DFT results

DFT (PBEsol) predicts that ordered In0.2Al0.8Sb (I-4m2) has a lowest optical-branch frequency at the BZ center (negative for an imaginary mode) of 39.03 1/cm.
SCAN+rVV10 predicts that ordered Mo0.5W0.5Ge2 (Cmmm) (at 3 GPa) has a volume of 15 Å^3/atom.
DFT (PBEsol) predicts that InAl3Sb2As2 (P3m1) has a bulk modulus K of 56 GPa.
DFT (PBEsol) gives Cu2In3 (P-3m1) a ΔEf of 0.0 eV atom⁻¹.
HSE06 hybrid DFT gives MgYInSiO6 (R3) a highest zone-center phonon frequency of the computed cell of 761.4 1/cm and an energy relative to the composition-weighted average of MgY2SiO6 and MgIn2SiO6 in their R-3 forms of 13.12 meV per atom.
MS0 gives Y2ZrAl6 (P6/mmm) a volume of 20 Å^3/atom.
r2SCAN meta-GGA predicts that LiTiRhPb (F-43m) (+1% uniaxial strain along [001]) has a lowest optical-branch frequency at the BZ center (negative for an imaginary mode) of 160.2 1/cm, a one-third of the trace of the high-frequency dielectric tensor of 21.26 and a zero-frequency electronic refractive index (directional average) of 4.610.
HSE06 hybrid DFT gives PtZnGe4N4 (P42/mcm) (remark: doubtful: two programs disagree under PBEsol) a lowest optical-branch frequency at the BZ center (negative for an imaginary mode) of -73.47 1/cm.